According to r2SCAN meta-GGA, ZrRhNiCu in No. 47 has a longest Rh bond length in the first coordination shell of 2.787 Å.
According to r2SCAN meta-GGA, Ta3Rh5 in No. 65 ((001) biaxial strain, ε = +0.8%) has a longest Rh bond length in the first coordination shell of 2.909 Å and an out-of-plane strain ε_⊥ for the (001) orientation of -1.055 %.
According to r2SCAN meta-GGA, TaCoRh in No. 12 ((001) biaxial strain, ε = -0.5%) has a longest Rh bond length in the first coordination shell of 2.777 Å and an out-of-plane strain ε_⊥ for the (001) orientation of 0.443 %.
At the r2SCAN meta-GGA level, MgY2Rh2 in No. 71 (at p = 3 GPa) shows a longest Rh bond length in the first coordination shell of 3.183 Å and a volume change of -2.886 %.